First-principles data

| Compound | Theory | Energy from the start [eV] |
|---|---|---|
| HfO2: the (−111) surface of monoclinic HfO2 with 4 H added and 1 O removed, structure 6812c3 | PBEsol | -2.13 |
| Cu: the Cu(111) surface with 1 F and 2 S added, structure a04455 | PBEsol | 1.18 |
| Si: the Si(001) surface with 1 Cl, 1 Ge and 3 Si added, structure 080e45 | PBEsol | -0.48 |
| SiO2: α-quartz with 1 Al and 1 H added, and 2 O and 1 Si removed, in charge state +2, structure 70ceec | PBEsol | -1.37 |
| Al2O3: α-Al2O3 with 1 C, 1 N and 1 H added, and 1 Al removed, in charge state −1, structure f5b1d7 | PBEsol | -6.82 |
| SiC: 4H-SiC with 1 Al and 3 C added, and 3 Si removed, structure 301c0c | PBEsol | -1.22 |
| GaN: GaN with 1 Mg, 2 O and 1 H added, and 1 N removed, in charge state −2, structure 06f17f | PBEsol | -0.77 |